DFT results

Within EV93, Mn3Ge in I4/mmm (+1% biaxial strain in the (100) plane) (remark: not the ground state) is found to have a magnetic moment of 1.24 Bohr magnetons per atom. As measured, unstrained Mn3Ge (D0_22, I4/mmm) has a saturation moment per atom of 0.23 μB (298 K, composition Mn3.4Ge).

BaIrRhC$_{2}$ in I-4m2 (in the BaIrRhB$_{2}$ lattice) was studied in LDA, where its computed band-gap energy equals 0.00 eV.

AgGaSe2 in P-4m2 was studied in HSE06 (remark: doubtful: it includes the strain energy of another functional's geometry), where its energy per atom referenced to the I-42d structure equals 33.78 meV atom⁻¹.

Within rev-vdW-DF2, BaYSe2F in P4/mmm is found to have a ΔE$_{f}$ of -2.62 eV atom⁻¹.